Task: estimate the DFT-r2SCAN result for VAgOF4 (space group P2_1/c).
Answer: minimum vanadium–oxygen bond distance d_min 1.59 Å, minimum vanadium–fluorine bond distance d_min 1.79 Å and minimum silver–fluorine bond distance d_min 2.34 Å